First-principles data

C* on Co(0001) was studied in rev-vdW-DF2, where its minimum adsorbate–surface C–Co distance equals 1.77 Å.
HiPr-amd adsorbed on Al/Co-terminated CoAl(110) (HiPr-amd: N,N'-diisopropylacetamidine) was studied in rev-vdW-DF2 (remark: the program warned about an electronic state), where its minimum adsorbate–surface C–Co distance equals 2.07 Å, its minimum adsorbate–surface N–Co distance equals 2.02 Å, its minimum adsorbate–surface N–Al distance equals 2.04 Å, its longest carbon-carbon bond length in the adsorbate equals 1.53 Å and its max. C-N bond length (adsorbate) equals 1.51 Å.
Within rev-vdW-DF2, HCO(ads) on CoSi$_2$(111) with Si termination is found to have a minimum adsorbate–surface C–Co distance of 1.86 Å, a minimum adsorbate–surface C–Si distance of 2.37 Å, a minimum adsorbate–surface O–Si distance of 1.80 Å, a d(C–H) in the adsorbate of 1.11 Å and a d(C–O) in the adsorbate of 1.32 Å.
CH3CH(CH3)NC(CH3)NC(CH2)CH3 adsorbed on Co/Si-terminated CoSi(100) was studied in rev-vdW-DF2, where its minimum adsorbate–surface C–Co distance equals 2.07 Å, its minimum adsorbate–surface N–Si distance equals 1.78 Å, its minimum adsorbate–surface N–Co distance equals 1.95 Å, its longest carbon-carbon bond length in the adsorbate equals 1.53 Å and its max. C-N bond length (adsorbate) equals 1.49 Å.